Calculated properties

amorphous In2O3 (a-In2O3), In atom (neighbours O at 2.04, 2.14, 2.18, 2.21 and 2.45 Å; H at 1.87 Å; nearest metal In at 3.27 Å; 1.87 Å from the defect) at an O vacancy holding one H (charge -1; as H on metal; the missing O was bonded to 3 In; nearest metals In at 1.7 Å, In at 1.9 Å, In at 2.2 Å, In at 3.3 Å and In at 3.7 Å)
functional: LAK ΔSCF on r2SCAN geometries
remark: not checked against measurements; a learned potential made the glass; the structure isn't a minimum in HSE06; it may ionize in a larger cell; metals trap two of the electrons, and in HSE06 such forms are almost never as stable as charge +1; without the cell's charged background, about 0.2 eV higher per unit of positive charge
ΔEB(In 3d) with respect to the pristine-film In average: -0.46 eV

amorphous In-Ga-Zn oxide (In:Ga:Zn = 3:2:1), In atom (with a share of the trapped electrons; neighbours O at 2.04, 2.08, 2.18 and 2.24 Å; H at 2.27 Å; nearest metal In at 2.97 Å; 2.27 Å from the defect) at an O vacancy holding one H (charge -1; as H on metal; the missing O was bonded to 1 In, 2 Ga and 1 Zn; nearest metals Ga at 1.8 Å, Ga at 2.2 Å, In at 2.5 Å, Ga at 3.0 Å and Zn at 3.2 Å)
functional: LAK ΔSCF on r2SCAN geometries
remark: not checked against measurements; a learned potential made the glass; it may ionize in a larger cell; metals trap two of the electrons, and in HSE06 such forms are almost never as stable as charge +1; includes a lasting rearrangement of the glass; without the cell's charged background, about 0.2 eV higher per unit of positive charge
ΔEB(In 3d) with respect to the pristine-film In average: -0.20 eV

amorphous oxide of In and Ga in the atomic ratio 1:1, In atom (neighbours O at 2.02, 2.08, 2.23 and 2.24 Å; H at 1.79 Å; nearest metal Ga at 2.89 Å; 1.79 Å from the defect) at an O vacancy holding two H (charge +2; as one H on metal and a hydroxyl; the missing O was bonded to 3 In and 1 Ga; nearest metals In at 2.0 Å, In at 2.2 Å, Ga at 2.4 Å, In at 2.8 Å and In at 3.8 Å)
functional: r2SCAN ΔSCF
remark: not checked against measurements; a learned potential made the glass; without the cell's charged background, about 0.2 eV higher per unit of positive charge
ΔEB(In 3d) with respect to the pristine-film In average: 0.26 eV

amorphous In-Ga-Zn oxide (In:Ga:Zn = 5:1:6), In atom (with a share of the trapped electrons; neighbours O at 2.10, 2.42, 2.48, 2.49 and 2.56 Å; nearest metal Zn at 2.52 Å; 2.66 Å from the defect) at interstitial H (charge -1; as a hydroxyl; nearest metals Zn at 2.3 Å, Zn at 2.6 Å, In at 2.7 Å, In at 2.9 Å and In at 2.9 Å)
functional: r2SCAN ΔSCF
remark: not checked against measurements; a learned potential made the glass; it may ionize in a larger cell; metals trap two of the electrons, and in HSE06 such forms are almost never as stable as charge +1; includes a lasting rearrangement of the glass; without the cell's charged background, about 0.2 eV higher per unit of positive charge
ΔEB(In 3d) with respect to the pristine-film In average: -0.18 eV